| compound | space group | case | theory | result |
|---|---|---|---|---|
| monoclinic ordered Hf₀.₅Zr₀.₅O₂ | P2₁ | (100) slab, film thickness 10.2 Å | r²SCAN | electron affinity (EA) 3.50 eV |
| VRhSn₂Te₆ | - | nanosheet | PBE | magnetization M 0.20 μ_B/atom |
| rhombohedral BaHfSbBi | R3m | (112̄0) slab, film thickness 4.4 Å | optB88-vdW | computed direct band gap 0.797 eV |
| GeSi3O8 | P-4 | neutral Si vacancy (site 2 of 2), 24-atom cell | PBE | computed widest band gap in the vicinity of the Fermi level 3.535 eV; computed E_gap (HOMO-LUMO) 0.394 eV |
| trigonal TiSiC₂ | P3m1 | substitutional N impurity at the C site (N_{C}) (site 8 of 8), 1-in-24 replacement | PBE | total magnetic moment per cell 0.999 μ_B; largest local spin magnetic moment μ_spin 0.126 μ_B |
| tetragonal AlCuNi | I4mm | (110) slab, film thickness 12.3 Å | PBE | WF 4.75 eV |
| hexagonal WSeTe | P6̄m2 | neutral Te antisite on the W site (Te_{W}) (next to 6 Se), 36-atom cell, chemical potentials of the pure elements | rev-vdW-DF2 | E_form 3.89 eV |
| HfZr3O8 | P-42m | neutral Zr vacancy (site 1 of 2), 24-atom cell, from the pure elements | PBE | E_form 15.95 eV |